First-principles data

the amorphous Ta2O5/GaN heterojunction was studied in r²SCAN (remark: a learned potential made the glass), where its insulator mass density ρ equals 6.855 g/cm3 and its high-frequency dielectric constant of the insulator equals 3.909.